Simulation summary

* CH3C(CH)NCCH3* → CH3C(CH)N* + CH3C* on Si-terminated CoSi2(111): RPBE//rev-vdW-DF2 (remark: not checked against measurements) reaction energy (each species adsorbed separately) 0.13 eV
* the reaction CH3C(CH2)(CH3)N* → CH3C(CH3)N* + CH2* on Mo(110): r2SCAN+rVV10//rev-vdW-DF2 (remark: not checked against measurements) reaction energy (each species adsorbed separately) -0.28 eV
* AlH2F_ad → AlH2_ad + F_ad on Al-terminated γ-TiAl (110): RPBE//rev-vdW-DF2 (remark: this method puts whole depositions too far uphill; a bond is so stretched that an adsorbate may be little more than its pieces) reaction energy (each species adsorbed separately) 0.48 eV
* CH3N* -> CH2N* + H* on δ-Ni2Si(100) with Ni termination, in the b < a < c setting: r2SCAN+rVV10//rev-vdW-DF2 (remark: not checked against measurements) reaction energy (each species adsorbed separately) 0.29 eV
* amorphous Si3N4 with 4.3 NH2 and 4.3 NH per nm², carrying the product of N-H* + Ru(EtCp)(dmpd) → N-Ru(EtCp)* + Hdmpd, reaction Ru(EtCp)* + H2 → RuH(EtCp)* + H* (with that H on an atom that held the fragment), 1.16 nm² cell: ωB97M-V//r2SCAN+rVV10 (remark: not checked against measurements; its edge-sharing tetrahedra may be unusually reactive; one patch of a glass that a learned potential made; the precursor's own reaction is doubtful; the reference surface relaxed to a lower form; the slab has a lower form) reaction energy (from the separated reactants to the adsorbed products) -0.47 eV
* a-SiO2 surface covered with fluorine at 4.1 atoms/nm², reaction F* + MoCl5 → Cl* + MoFCl4, surface cell area 1.45 nm²: optB88-vdW//r2SCAN+rVV10 (remark: not checked against measurements; one patch of a glass that a learned potential made; the slab has a lower form) reaction energy (from the separated reactants to the adsorbed products) 0.05 eV, reaction energy (from the separated reactants to the separated products) 0.42 eV, desorption energy of the gaseous product 0.37 eV
* Al(CH3)I* → AlI* + CH3* on Al-terminated Al3Ta(110): optB88-vdW//rev-vdW-DF2 (remark: this method puts whole depositions too far uphill; the surface itself rearranges) reaction energy (each species adsorbed separately) 0.55 eV
* amorphous HfO2 surface with an OH density of 6.7 nm⁻², reaction Hf(NMe2)4 → HfC8H24N4(H)* (in which the surface's O-H bond parts, with what it took from the surface in brackets; Hf(NMe2)4 = tetrakis(dimethylamido)hafnium) at a full inhibitor layer of methanethiol (bound by MeSH + OH* → CH3S* + H2O; 3.3 per nm²), surface cell area 1.19 nm²: r2SCAN+rVV10 (remark: not checked against measurements; one patch of a glass that a learned potential made) reaction energy (from the separated reactants to the adsorbed products) -1.77 eV
* CCHC(CC)CHCHCC* dissociation into CCHCCHCHCC* and C2* on O-precovered Ru(0001) (7.9 O/nm²), supercell area of 1.02 nm²: optB88-vdW//rev-vdW-DF2 (remark: not checked against measurements; the layer rearranges into a higher form than its reference, and a lower one may exist) reaction energy (each species adsorbed separately) 0.86 eV
* clean Cu(111), reaction MoCl5 → MoCl4* + Cl* at a full inhibitor layer of butanethiol (bound by BuSH → C4H9S* + ½ H2; 6.1 per nm²), less one molecule per cell,, surface cell area 1.48 nm²: r2SCAN+rVV10 (remark: not checked against measurements; includes a rearrangement of the surface; the inhibitors move aside, over an unknown barrier) reaction energy (from the separated reactants to the adsorbed products) -2.09 eV
* reaction cyclo[CH2CHCHCHCHCH]* → C6H6* + H* on Si-terminated tetragonal MoSi2(112): rev-vdW-DF2 (remark: not checked against measurements) reaction energy (each species adsorbed separately) -0.20 eV
* clean Re(0001), etch step ClF3(g) → ClF (on 3 Re) + F (on 1 Re) + F (on 3 Re) (ClF3 breaking its Cl-F bond), 1.05 nm² supercell: RPBE//r2SCAN+rVV10 (remark: not checked against measurements) reaction energy (from the separated reactants to the product) -5.72 eV
* surface decomposition of SiCl2I2* to SiClI2* + Cl* on the Si termination of TaSi2(10-12): RPBE//rev-vdW-DF2 (remark: not checked against measurements) reaction energy (each species adsorbed separately) -0.97 eV
* a-SiO2 (1 OH per 6 Si, Si36O75H6 supercell), reaction Si-OH + HF → Si-F + H2O of one molecule with one Si-OH bond, minimum over the sampled bonds of this type: rev-vdW-DF2 on r2SCAN+rVV10 geometries (remark: the same calculation in r2SCAN+rVV10 missed its lab check on reaction energies; the glass is a bond-switching model) reaction energy (from the free gas and the empty glass, with the by-product removed to the gas, negative if favourable) -0.34 eV
* amorphous WO3 slab with a surface OH density of 4.1 per nm², modeling the native oxide on tungsten, reaction O-H* + HfCpCl3 → O-HfCl3* + CpH (HfCpCl3 = trichloro(cyclopentadienyl)hafnium), surface cell area 1.46 nm²: rev-vdW-DF2//r2SCAN+rVV10 (remark: not checked against measurements; one patch of a glass that a learned potential made) reaction energy (from the separated reactants to the adsorbed products) -0.98 eV, reaction energy (from the separated reactants to the separated products) -0.59 eV, desorption energy of the gaseous product 0.39 eV
* H-covered Si(001)-2×1, with one P atom in the nearest like top site that isn't bonded to the site, reaction H* + H* → H2(g) (recombinative desorption) at the two atoms of one dimer (Si-H and Si-H), no H on P, 2.36 nm² cell: r2SCAN+rVV10 (remark: not checked against measurements) reaction energy (to the separated products) 2.20 eV, reaction energy (to the adsorbed products, before desorption) 2.16 eV, desorption energy of the gaseous product 0.04 eV
* Mo(NH3)Cl3* → Mo(NH2)Cl3* + H* on the Mo/N-terminated β-Mo2N(001) surface: optB88-vdW//rev-vdW-DF2 (remark: this method puts whole depositions too far uphill) reaction energy (each species adsorbed separately) -0.71 eV
* the reaction SiH2N(CH3)2* → SiHN(CH3)2* + H* on Si-terminated NiSi2(111): RPBE//rev-vdW-DF2 (remark: not checked against measurements) reaction energy (each species adsorbed separately) -0.13 eV
* hydrogen-terminated Si(001)-2×1 surface, in-plane strain −3.0% (positive = tensile), reaction H* + H* → H2(g) (recombinative desorption) at neighbouring atoms of two dimers in one row (Si-H and Si-H), 2.22 nm² supercell: HSE06-D3(BJ)//r2SCAN+rVV10 (remark: not checked against measurements) reaction energy (to the separated products) 2.37 eV, reaction energy (to the adsorbed products, before desorption) 2.30 eV, desorption energy of the gaseous product 0.08 eV
* clean Si(001) 2×1, reaction N (adatom) + Si (top layer) → N (top layer) + Si (adatom) (an adatom's exchange into the top layer), 2.36 nm² supercell: HSE06-D3(BJ)//r2SCAN+rVV10 (remark: not checked against measurements; a bare dimer is flat rather than buckled in some state; its electronic state is in doubt) reaction energy 0.75 eV, reaction energy (to the product, at the best site found) 0.32 eV
* reaction IrF* → Ir* + F* on Ir(211) precovered with 7.3 CO per nm², supercell area of 1.09 nm²: optB88-vdW//rev-vdW-DF2 (remark: this method puts whole depositions too far uphill; the layer rearranges into a higher form than its reference, and a lower one may exist; the layer rearranges into a lower form than its reference; the layer has a lower arrangement that the search missed) reaction energy (each species adsorbed separately) 0.60 eV
* reaction TiCl* → Ti* + Cl* on Si/Ti-terminated C54-TiSi2(131) (axes a < b < c): optB88-vdW//rev-vdW-DF2 (remark: this method puts whole depositions too far uphill) reaction energy (each species adsorbed separately) 0.60 eV
* amorphous InGaZnO4 surface with an OH density of 6.9 nm⁻², reaction Hf(NMe2)4 → Hf(NMe2)3* + NMe2* (Hf(NMe2)4 = tetrakis(dimethylamido)hafnium), surface cell area 1.16 nm²: rev-vdW-DF2//r2SCAN+rVV10 (remark: not checked against measurements; one patch of a glass that a learned potential made; the slab has a lower form) reaction energy (from the separated reactants to the adsorbed products) -1.55 eV
* *NH2 + *O → *NH + *OH on Ni(111): optB88-vdW//rev-vdW-DF2 (remark: not checked against measurements) reaction energy (each species adsorbed separately) -0.13 eV